1. GaBP2 (space group Pmc21): DSH calculated largest Eg near the Fermi energy 1.020 eV, calculated energy gap between occupied and unoccupied states 1.020 eV